DFT results

Magnéli phase V4O7 / r²SCAN+U / incompressibility 217 GPa
TaMnFeAl [F-43m] / r²SCAN / incompressibility 150 GPa
C11H14BrNO3S [No. 2] / r²SCAN+rVV10 / incompressibility 11 GPa
CaNi5In [No. 166] / r²SCAN / incompressibility 128 GPa